DFT results

Within DFT (LDA), ordered ZnS0.5Te0.5 in I-42d (remark: doubtful: it includes the strain energy of another functional's geometry) is found to have an energy of formation of -0.61 eV per atom.

Within DFT (PBEsol), Sc4La4Sb3As in Amm2 is found to have a volume of 25.3 Å³ per atom.

Pt2Cu2Mn in R-3m (in the Pt2Cu2Al lattice) was studied in DFT (PBEsol), where its density of states within about 0.2 eV of the Fermi level equals 0.755 states/eV per atom, its spin polarisation near the Fermi level equals -29.09 %, its shear modulus (Hill average) equals 72.04 GPa, its Young's modulus (Hill average) equals 190.5 GPa, its elastic constant C11 equals 289.8 GPa and its elastic constant C12 equals 108.9 GPa.

OsSb6O12 in R-3 (in the OsBi6O12 lattice) was studied in r2SCAN+D3(BJ), where its mean distance to the nearest neighbour equals 1.972 Å and its mean distance from the Sb site to its 7 nearest neighbours equals 2.507 Å.